| formula | system | functional | remark | Ir–H bond length [Å] | minimum Ir–Ir bond length [Å] | d$_{max}$(Ir–Ir) [Å] | d(Ir–C_ads) [Å] |
|---|---|---|---|---|---|---|---|
| bare Ir(111) | surface Ir atom (bonded to H and 9 Ir, and to C of the adsorbate; 0.3 Å above the adsorbate-free surface's top heavy atom) beside the adsorbed product of the step C5H5* → C5H4* + H* (earlier: Cp is adsorbed alone), coverage 0.98 per nm² | r2SCAN+rVV10 | the product may have lower forms | 1.81 | 2.71 | 2.93 | 2.07 |